transition-state theory with Eckart tunneling on r²SCAN-D4//ωB97X-D3(BJ) predicts that the gas-phase protolysis MoOCl4 + HN(CH3)2 → MoO(N(CH3)2)Cl3 + HCl (remark: the same calculation in ωB97M-V missed its lab check on rates) has a log10 of the rate constant in cm³ molecule⁻¹ s⁻¹ (100 °C, high-pressure limit) of -16.8, a log10 of the rate constant in cm³ molecule⁻¹ s⁻¹ (200 °C, high-pressure limit) of -16.4, a log10 of the rate constant in cm³ molecule⁻¹ s⁻¹ (300 °C, high-pressure limit) of -16.0 and a log10 of the rate constant in cm³ molecule⁻¹ s⁻¹ (400 °C, high-pressure limit) of -15.8.

r²SCAN+rVV10//rev-vdW-DF2 predicts that the reaction Me-amd* → CH3CNCH3* + CH3N* on Si-terminated MnP-type RhSi(011) (axes b < a < c) (Me-amd: N,N'-dimethylacetamidinate) (remark: the same calculation in rev-vdW-DF2 missed its lab check) has an activation barrier from the adsorbed reactant of 1.10 eV.

LC-ωPBE predicts that a Si dangling bond backed by three Si atoms near the interface of SiO2 on Si0.75Ge0.25(001) under strain to Si (0.8 Å into the Si0.75Ge0.25 from interface 2, total charge 0, reaction: Si• + H2O → Si-OH + H) (remark: one path at one site in one model; the bonds that change differ from those named; the released atom ends up bonded, not free; the reactants have a lower arrangement; not checked against measurements) has an energy of the initial state relative to the neutral dangling bond alone and H2O in the gas of 0.36 eV.

rev-vdW-DF2 predicts that the band of the antisymmetric deformation of CH3 bonded to C (2 modes per cell) at the reacting site after the step EtSH → SEt* + H* (EtSH dissociates at a bond to H) on bare Cu(111) (0.9 nm² cell) (remark: not checked against measurements; the product may have lower forms) has an infrared intensity (per cell, field normal to the surface) of 7.9 km/mol.